First-principles data

tetragonal ordered Ta$_{0.5}$Nb$_{0.5}$Pd (P4/mmm, no. 123) was studied in RPA@r2SCAN, where its ΔE$_{mix}$ vs. P4/mmm NbPd and P4/mmm TaPd equals -17.06 meV per atom.